* NbSe₂Cl₂, 2D form, +1% uniaxial strain in its plane, at right angles to a shortest lattice vector: r2SCAN electron affinity 4.14 eV
* ordered GeS₁.₅Se₀.₅, 2D form: r2SCAN-L electron affinity 5.59 eV
* PbI₂, 2D form, -1% biaxial strain in its plane: PBEsol electron affinity 3.78 eV
* ordered PbSe₀.₇₅Te₀.₂₅, 2D form: HSE06 (remark: doubtful) electron affinity 2.97 eV
* CdBr₂, 2D form, -1% uniaxial strain in its plane, at right angles to a shortest lattice vector: BLYP electron affinity 4.25 eV
* ScAlCl6, sheet, +3% biaxial strain in its plane: LDA electron affinity 4.74 eV
* SnGeSb4Se8, sheet: PBEsol (remark: doubtful) electron affinity 5.50 eV
* ordered W₀.₅Mo₀.₅S₂, 2D form: r2SCAN electron affinity 4.21 eV
* Sb₂S₃, 2D form: HSE06@PBE electron affinity 3.87 eV
* InSiTe₃, 2D form, -1.5% biaxial strain in its plane: HSEsol electron affinity 4.22 eV
* InSbSiTe₄, 2D form, on the lattice of InSbGeTe4: LDA (remark: doubtful) electron affinity 4.60 eV
* ordered GeSe₀.₅Te₀.₅, 2D form: rMS-RPBEl electron affinity 3.55 eV